Calculated properties

Calculations on Y2O2S (P63/mmc, no. 194) with r²SCAN yield a ρ_calc of 4.87 g/cm³, an energy relative to the most stable decomposition products of 6 meV per atom and a cohesive energy per atom of 6.89 eV/atom. Measurements on Y2O2S (trigonal, P-3m1) find a density of 4.86 g/cm³ (293 K). Calculations on ZrTeSe (P3m1) with r²SCAN+D4 yield a ρ_calc of 5.71 g/cm³, an energy relative to the most stable decomposition products of 2 meV per atom and a N(E_F) of 0.04 per eV per atom. Calculations on Cs2CdH4 (I4/mmm, no. 139) with r²SCAN+rVV10 yield a ρ_calc of 4.61 g/cm³, an energy relative to the most stable decomposition products of 77 meV per atom and a cohesive energy per atom of 1.95 eV/atom. Calculations on KNa2Mg2Sb4 (P4/nmm, no. 129) with r²SCAN yield a ρ_calc of 3.88 g/cm³, an energy relative to the most stable decomposition products of 63 meV per atom, a cohesive energy per atom of 2.36 eV/atom and a N(E_F) of 0.35 per eV per atom. Calculations on Ta2CSb2 (P-3m1, no. 164) with r²SCAN+rVV10 yield a ρ_calc of 10.74 g/cm³, an energy relative to the most stable decomposition products of 84 meV per atom, a cohesive energy per atom of 6.34 eV/atom and a N(E_F) of 0.42 per eV per atom. Calculations on SbSeI (Pmn21, no. 31) with optB86b-vdW yield a ρ_calc of 5.32 g/cm³ and an energy relative to the most stable decomposition products of 119 meV per atom. Measurements on SbSeI (Pnma) find a density of 5.88 g/cm³ (298 K, X-ray). With r²SCAN, we obtain for Na13C4F12 (P4/mmm) a ρ_calc of 2.36 g/cm³, an energy relative to the most stable decomposition products of 129 meV per atom and a cohesive energy per atom of 4.21 eV/atom. With r²SCAN+rVV10, we obtain for Cs5SiP3 (Pnma, no. 62) a ρ_calc of 4.05 g/cm³, an energy relative to the most stable decomposition products of -72 meV per atom and a cohesive energy per atom of 2.73 eV/atom.